First-principles data

r2SCAN+rVV10 run on Y2Ni3TlGe4 (yttrium nickel thallium germanide) (No. 115) finished: energy of formation = -0.53 eV per atom
optPBE-vdW run on C11H20N2Te3 (No. 1) (remark: doubtful: it includes the strain energy of another functional's geometry) finished: energy of formation = -0.01 eV per atom